Computed values

crystal	case	functional	remark	result
O-site Cl dopant in low-density a-InGaZnO$_{4}$ (5.53 g/cc)	Fermi level at the conduction band minimum, against ½Cl2 and ½O2	HISS	a learned potential made the glass; not checked against measurements	standard deviation over sites of the formation energy (charge +1) 0.57 eV
V_O containing one H in amorphous In_1Ga_1Zn_4O_x	Fermi level at the conduction band minimum, against ½O2 and ½H2	DFT (r2SCAN)	a learned potential made the glass; not checked against measurements; some of its traps are shallow in r2SCAN, and may ionise in a larger cell	standard deviation over sites of the formation energy (charge -1) 0.44 eV
F_O defect in a-In-Ga-Zn-O with a cation ratio of In:Ga:Zn = 1:1:2	Fermi level at the conduction band minimum, against ½F2 and ½O2	HSE06 (relaxed in HSE06)	a learned potential made the glass; not checked against measurements; some of its traps are shallow in r2SCAN, and may ionise in a larger cell	standard deviation over sites of the formation energy (charge -1) 0.69 eV
O vacancy in amorphous In–Zn–O with a cation ratio In:Zn of 1:5	Fermi level at the conduction band minimum, against ½O2	HISS	a learned potential made the glass; not checked against measurements; some of its traps are shallow in r2SCAN, and may ionise in a larger cell	standard deviation over sites of the formation energy (charge 0) 0.27 eV
interstitial Cl in amorphous In-Ga-Zn oxide (In:Ga:Zn = 1:3:2)	Fermi level at the conduction band minimum, against ½Cl2	DFT (r2SCAN)	a learned potential made the glass; not checked against measurements	standard deviation over sites of the formation energy (charge -1) 0.35 eV
O vacancy in amorphous In–Ga–O with a cation ratio In:Ga of 1:2	Fermi level at the conduction band minimum, against ½O2	HSE06 (relaxed in HSE06)	a learned potential made the glass; not checked against measurements; some of its traps are shallow in r2SCAN, and may ionise in a larger cell	standard deviation over sites of the formation energy (charge 0) 0.40 eV
Cl_O in amorphous In-Zn oxide (In:Zn = 5:1)	Fermi level at the conduction band minimum, against ½Cl2 and ½O2	hybrid DFT (HSE06)	a learned potential made the glass; not checked against measurements; some sites trap no further electrons	standard deviation over sites of the formation energy (charge +1) 0.25 eV
an O vacancy holding one H in amorphous In-Ga oxide (In:Ga = 1:1)	Fermi level at the conduction band minimum, against ½O2 and ½H2	DFT (r2SCAN)	a learned potential made the glass; not checked against measurements; some of its traps are shallow in r2SCAN, and may ionise in a larger cell	standard deviation over sites of the formation energy (charge -1) 0.46 eV
interstitial Cl in non-crystalline In-Ga oxide of metal ratio In:Ga = 2:1	Fermi level at the conduction band minimum, against ½Cl2	HISS	a learned potential made the glass; not checked against measurements	standard deviation over sites of the formation energy (charge -1) 0.40 eV
interstitial O in non-crystalline In-Zn oxide of metal ratio In:Zn = 1:1	Fermi level at the conduction band minimum, against ½O2	HSE06 (relaxed in HSE06)	a learned potential made the glass; not checked against measurements, and a related check on crystals missed	standard deviation over sites of the formation energy (charge -1) 0.16 eV; standard deviation over sites of the formation energy (charge -2) 0.25 eV
O interstitial in 3:1:1 (In:Ga:Zn) amorphous In-Ga-Zn oxide	Fermi level at the conduction band minimum, against ½O2	HSE06 (relaxed in HSE06)	a learned potential made the glass; not checked against measurements, and a related check on crystals missed	standard deviation over sites of the formation energy (charge 0) 0.20 eV; standard deviation over sites of the formation energy (charge -1) 0.25 eV; standard deviation over sites of the formation energy (charge -2) 0.40 eV
an O vacancy holding two H in amorphous Ga2O3	Fermi level at the conduction band minimum, against ½O2 and ½H2	hybrid DFT (HSE06)	a learned potential made the glass; not checked against measurements	standard deviation over sites of the formation energy (charge +2) 0.25 eV; standard deviation over sites of the formation energy (charge 0) 0.27 eV